With ωB97X-D3(BJ), we obtain for gaseous SiH3(Me-amd)⁺ (doublet, rearranged, cation of: (N,N'-dimethylacetamidinato)silane) a shortest Si-H distance of 1.480 Å and a shortest Si-N distance of 1.793 Å.
Calculations on gaseous SiH3(Me-amd) (Me-amd: N,N'-dimethylacetamidinato) with PBE0-D3(BJ) yield a shortest Si-H distance (centre to ligand) of 1.481 Å, a longest Si-H distance (centre to ligand) of 1.496 Å, a shortest Si-N distance (centre to ligand) of 1.762 Å, a longest Si-N distance (centre to ligand) of 2.534 Å, an intrinsic atomic orbital charge on the central Si of 0.77 e and a Bader charge on the central Si of 2.82 e.
Calculations on gaseous SiH2MeCl⁻ (doublet, anion of: chloro(methyl)silane) with ωB97X-D3(BJ) (remark: the ion is at best metastable) yield a shortest Si-H distance (center to ligand) of 1.501 Å, a longest Si-H distance (center to ligand) of 1.555 Å, a Si-C distance of 1.906 Å, a Si-Cl distance of 2.538 Å, a C-Si-Cl angle of 92 degrees and a smallest C-Si-H angle of 100 degrees.
With ωB97X-D3(BJ), we obtain for gaseous SiH3(iPr-amd)⁻ (doublet, anion of: (N,N'-diisopropylacetamidinato)silane) (remark: the ion is at best metastable) a shortest Si-H distance (center to ligand) of 1.521 Å, a longest Si-H distance (center to ligand) of 1.559 Å, a shortest Si-N distance (center to ligand) of 1.809 Å, a longest Si-N distance (center to ligand) of 1.932 Å, a smallest H-Si-H angle of 94 degrees and a largest H-Si-H angle of 109 degrees.